Simulation summary

We ran SevenNet-0 (machine-learned potential) on HfAg8 in I4/mmm, #139 and found that its compression modulus is 93 GPa. We ran HSE06 on Mn2GeCl6 in C2/m, #12 (spiral order, spins rotating in 90° steps) and found that its magnetic moment per atom is 0.00 μB per atom. We ran PBEsol on ordered CdSe0.2Te0.8 in I-4, #82 and found that its harmonic mean of the directional hole effective masses is 0.135 m₀. When xenon tetrafluoride in I4/m, #87 is calculated with HSE06+D3, the volume is 17.1 A^3/atom. We ran PBEsol on rock-salt gallium telluride and found that its density is 6.700 g/cm^3, its mean nearest-neighbor separation is 2.903 angstrom, its a is 5.805 angstrom and its Ga-site bond length averaged over the 6 nearest neighbours is 2.903 angstrom. Measurements on GaTe (monoclinic, C2/m) find a density of 5.44 g/cm³. We ran HSE06 on ordered CdAl1.5Ga0.5Te4 in C2, #5 and found that its calculated smallest direct gap is 2.419 eV and its harmonic mean of the directional hole effective masses is 0.344 m₀. When Pb2Mg3S4Se in R3m, #160 is calculated with r2SCAN, the m_e* is 0.81 m₀. We ran r2SCAN on cubic tungsten trioxide (+4.5% [110]/[001] shear strain) and found that its calculated smallest direct gap is 1.896 eV. In experiments on unstrained WO3 (P21/c), the smallest direct gap is 3.5 eV (direct optical gap, photoelectrochemical). We ran PET-OMat-S (machine-learned potential) on Li3BrI2 in Imm2 and found that its Voigt–Reuss–Hill shear modulus is 5.77 GPa, its modulus of elasticity (Hill average) is 15.45 GPa, its ν_VRH is 0.340, its polycrystalline longitudinal elastic wave velocity v_l is 2.722 km s⁻¹, its polycrystalline transverse sound velocity is 1.341 km s⁻¹ and its Θ_D (elastic) is 143.3 K. When InAl6P7 in R3m, #160 is calculated with PBEsol, the m_e* is 0.33 m₀. When ordered Si0.5Ge0.5C in P3m1, #156 (at 2 GPa) is calculated with HSE06, the calculated smallest direct gap is 4.292 eV and the harmonic mean of the directional hole effective masses is 0.553 m₀. When chalcopyrite copper gallium diselenide (+1.6% equibiaxial strain in (110), other strain components zero) is calculated with PBEsol, the absorption edge at α = 10 μm⁻¹ is 1.381 eV, the reflectance R at λ = 589 nm is 32.83 %, the optical constant n at 589 nm is 3.036, the imaginary part of the refractive index at 589 nm is 1.338, the optical constant n at 193 nm is 2.010 and the imaginary part of the refractive index at 193 nm is 2.159. In the lab, unstrained CuGaSe2 (I-42d) shows a refractive index of 2.97 (single crystal, at 810 nm, at 1.53 eV). We ran PBEsol on Ge3Si2C in Cm, #8 and found that its N(E) within ~0.2 eV of E_F is 0.097 states/eV per atom. When CaCd2AsSb in P3m1, #156 is calculated with PBEsol, the Voigt–Reuss–Hill shear modulus is 24.86 GPa, the modulus of elasticity (Hill average) is 63.89 GPa, the C11 is 91.92 GPa, the C12 is 36.90 GPa, the C13 is 28.51 GPa and the C33 is 76.97 GPa. We ran rev-vdW-DF2 on As2S3 in P-1 (+2% biaxial strain in the (001) plane) and found that its calculated smallest direct gap is 1.849 eV. As measured, unstrained As2S3 (phase not stated) has a smallest direct gap of 2.9 eV (single crystal, optical absorption and reflectivity). We ran TM on PtTa2S4Se2 in C2/m, #12 and found that its N(E) within ~0.2 eV of E_F is 0.146 states/eV per atom. When Pt2In in P63/mmc, #194 (biaxial ε_∥ = -2%, (0001) plane) is calculated with WC, the volume is 16.5 A^3/atom. We ran PBEsol on NiZrGeAs in P4/nmm, #129 (at 4 GPa) and found that its volume is 15.3 A^3/atom. When ZrV3Co4Ge4 in Pm, #6 is calculated with AM05, the N(E) within ~0.4 eV of E_F is 0.893 states/eV per atom. When Mo3MnSn2C2 in P3m1, #156 is calculated with r2SCAN, the heat of formation is 0.02 eV per atom. When Zr3NbGa2C2 in P-6m2 is calculated with OFR2, the N(E) within ~0.4 eV of E_F is 0.372 states/eV per atom. When Sn5Si8C in R3m, #160 is calculated with SevenNet-0 (machine-learned potential) (remark: doubtful: it relaxed to a cell whose proportions differ from the given one's by over 8%), the heat of formation is 0.34 eV per atom. When U2Ru3Al in P63/mmc is calculated with optB86b-vdW (remark: doubtful: it includes the strain energy of another functional's geometry), the heat of formation is -0.35 eV per atom. We ran HISS+SOC on B2 zinc oxide (remark: doubtful) and found that its calculated VBM–CBM gap is 1.79 eV. In experiments on ZnO (hexagonal), the band gap is 3.44 eV (direct, at low temperature).